{"formula": "Cd4SbB3O10", "sg": "Cm", "case": "-2% (010) biaxial strain", "xc": "MACE-MPA-0 (machine-learned potential)", "elastic strain energy [meV atom⁻¹]": 5.298, "average in-plane stress (tensile positive) [GPa]": -3.427}
{"formula": "beta-elemental tin", "case": "ε_biax = +1% in the (110) plane, all other strains zero", "xc": "GFN1-xTB (tight binding)", "elastic strain energy [meV atom⁻¹]": 3.325, "average in-plane stress (tensile positive) [GPa]": 2.360}
{"formula": "cadmium metastannate", "sg": "C2/m", "case": "-1.2% (001) biaxial strain", "xc": "GGA-PBEsol", "elastic strain energy [meV atom⁻¹]": 1.729, "average in-plane stress (tensile positive) [GPa]": -1.463}
{"formula": "LiMg7", "sg": "P-6m2", "case": "-0.5% (0001) biaxial strain", "xc": "MEAM (force field)", "elastic strain energy [meV atom⁻¹]": 0.241, "average in-plane stress (tensile positive) [GPa]": -0.343}
{"formula": "LuCu4Al8", "sg": "I4/mmm", "case": "+0.5% (001) biaxial strain", "xc": "PET-MAD-S 1.6 (machine-learned potential)", "elastic strain energy [meV atom⁻¹]": 0.475, "average in-plane stress (tensile positive) [GPa]": 1.029}
{"formula": "Y2ScIn3N6", "sg": "C2", "case": "+2.4% uniaxial strain along [001], other dimensions held", "xc": "PET-MAD-S 1.6 (machine-learned potential)", "elastic strain energy [meV atom⁻¹]": 7.216, "longitudinal stress in uniaxial tension (+) or compression (−) [GPa]": 7.136}
{"formula": "wurtzite SiGe", "case": "-3.6% [0001] uniaxial strain", "xc": "GFN1-xTB (tight binding)", "elastic strain energy [meV atom⁻¹]": 13.28, "longitudinal stress in uniaxial tension (+) or compression (−) [GPa]": -5.131}
{"formula": "Ni2GaBi", "sg": "Pmn21", "case": "+1.6% biaxial strain in the (001) plane", "xc": "MACE-MPA-0 (machine-learned potential)", "elastic strain energy [meV atom⁻¹]": 2.310, "average in-plane stress (tensile positive) [GPa]": 1.462}
{"formula": "LiBGeO4", "sg": "I-4", "case": "+2.4% biaxial strain in the (001) plane", "xc": "SevenNet-0 (machine-learned potential)", "elastic strain energy [meV atom⁻¹]": 4.468, "average in-plane stress (tensile positive) [GPa]": 2.849}
{"formula": "ZnSiO3", "sg": "R32", "case": "+2% biaxial strain in the (0001) plane", "xc": "GGA-PBEsol", "elastic strain energy [meV atom⁻¹]": 10.70, "average in-plane stress (tensile positive) [GPa]": 9.774}
{"formula": "Cd3Hg2S2Te3", "sg": "Cm", "case": "-3% (001) biaxial strain", "xc": "Stillinger-Weber (force field)", "elastic strain energy [meV atom⁻¹]": 12.11, "average in-plane stress (tensile positive) [GPa]": -2.170}
{"formula": "KRbAu2O4", "sg": "Amm2", "case": "ε_biax = -3% in the (001) plane, all other strains zero", "xc": "PBE+D3", "remark": "doubtful: it relaxed to a cell whose proportions differ from the given one's by over 8%", "elastic strain energy [meV atom⁻¹]": 13.89, "average in-plane stress (tensile positive) [GPa]": -3.932}
{"formula": "Rb2Pd3Se4", "sg": "Fddd", "case": "+1.5% (001) biaxial strain", "xc": "GGA-PBEsol", "elastic strain energy [meV atom⁻¹]": 2.159, "average in-plane stress (tensile positive) [GPa]": 0.894}
{"formula": "yttrium oxyorthogermanate", "sg": "C2/c", "case": "ε_biax = +2.4% in the (100) plane, all other strains zero", "xc": "GGA-PBEsol", "elastic strain energy [meV atom⁻¹]": 8.507, "average in-plane stress (tensile positive) [GPa]": 4.449}
{"formula": "half-Heusler TiCoAs", "case": "+4.5% [001]/[110] shear strain", "xc": "GGA-PBEsol", "elastic strain energy [meV atom⁻¹]": 9.010, "τ [GPa]": 4.519}
{"formula": "HfTi2ZrO8", "sg": "Pmm2", "case": "+5.4% [010]/[001] shear strain", "xc": "SevenNet-0 (machine-learned potential)", "elastic strain energy [meV atom⁻¹]": 3.682, "τ [GPa]": 1.753}
{"formula": "calcium dichloride", "case": "two-dimensional crystal, +1.5% in-plane uniaxial strain perpendicular to the shortest lattice vector", "xc": "SevenNet-l3i5 (machine-learned potential)", "elastic strain energy [meV atom⁻¹]": 0.772, "σ2D (uniaxial, tensile positive) [N/m]": 0.332}
{"formula": "Sb2SSeTe", "sg": "R3m", "case": "-0.75% (0001) biaxial strain", "xc": "MACE-MPA-0+D3(BJ) (machine-learned potential)", "elastic strain energy [meV atom⁻¹]": 0.589, "average in-plane stress (tensile positive) [GPa]": -0.479}
{"formula": "bismuth manganese trioxide", "sg": "R3m", "case": "-3% (11-20) biaxial strain", "xc": "PET-OMat-S (machine-learned potential)", "elastic strain energy [meV atom⁻¹]": 12.90, "average in-plane stress (tensile positive) [GPa]": -5.320}
{"formula": "LaAl3C3", "sg": "P63/mmc", "case": "-2.4% (0001) biaxial strain", "xc": "GGA-PBEsol", "remark": "doubtful", "elastic strain energy [meV atom⁻¹]": 17.20}
{"formula": "CuGa5Se8", "sg": "P-42m", "case": "-3.6% strain along [110], no Poisson relaxation", "xc": "GGA-PBEsol", "elastic strain energy [meV atom⁻¹]": 9.963, "longitudinal stress in uniaxial tension (+) or compression (−) [GPa]": -3.904}
{"formula": "WMoS3Te", "sg": "P3m1", "case": "+3% (0001) biaxial strain", "xc": "PBE+D3(BJ)", "elastic strain energy [meV atom⁻¹]": 23.53, "average in-plane stress (tensile positive) [GPa]": 6.579}
{"formula": "SnSi11", "sg": "C222", "case": "+1.5% (001) biaxial strain", "xc": "GGA-PBEsol", "remark": "doubtful", "elastic strain energy [meV atom⁻¹]": 4.962}
{"formula": "Co3Pt2Cu3", "sg": "P4mm", "case": "+5.4% [001]/[110] shear strain", "xc": "MACE-MPA-0 (machine-learned potential)", "elastic strain energy [meV atom⁻¹]": 11.78, "τ [GPa]": 5.486}
{"formula": "GeSi5N8", "sg": "I-4", "case": "+4.5% (100) biaxial strain", "xc": "GGA-PBEsol", "elastic strain energy [meV atom⁻¹]": 43.06, "average in-plane stress (tensile positive) [GPa]": 15.64}
{"formula": "In2PAs", "sg": "R3m", "case": "+3% uniaxial strain along [11-20]", "xc": "MACE-MPA-0 (machine-learned potential)", "elastic strain energy [meV atom⁻¹]": 5.027, "longitudinal stress in uniaxial tension (+) or compression (−) [GPa]": 1.892}
{"formula": "ZnCdAl", "sg": "P4mm", "case": "-3% strain along [110], no Poisson relaxation", "xc": "PET-OMat-S (machine-learned potential)", "elastic strain energy [meV atom⁻¹]": 4.395, "longitudinal stress in uniaxial tension (+) or compression (−) [GPa]": -2.619}
{"formula": "copper", "sg": "Fm-3m", "case": "+2.4% [111] uniaxial strain", "xc": "CHGNet 0.3.0 (machine-learned potential)", "elastic strain energy [meV atom⁻¹]": 3.047, "longitudinal stress in uniaxial tension (+) or compression (−) [GPa]": 3.373}
{"formula": "CsPbBr2I", "sg": "P4/mmm", "case": "-0.8% [110] uniaxial strain", "xc": "GGA-PBEsol", "elastic strain energy [meV atom⁻¹]": 0.178, "longitudinal stress in uniaxial tension (+) or compression (−) [GPa]": -0.139}
{"formula": "NbMoCo6", "sg": "P-6m2", "case": "-1.2% [11-20] uniaxial strain", "xc": "PET-OMat-S (machine-learned potential)", "elastic strain energy [meV atom⁻¹]": 1.702, "longitudinal stress in uniaxial tension (+) or compression (−) [GPa]": -3.848}
{"formula": "LaYAl2O6", "sg": "I-42m", "case": "ε_biax = -3% in the (001) plane, all other strains zero", "xc": "GGA-PBE", "elastic strain energy [meV atom⁻¹]": 28.52, "average in-plane stress (tensile positive) [GPa]": -14.96}
{"formula": "CdZnSe2", "sg": "R3m", "case": "+1% (0001) biaxial strain", "xc": "Stillinger-Weber (force field)", "elastic strain energy [meV atom⁻¹]": 2.024, "average in-plane stress (tensile positive) [GPa]": 1.277}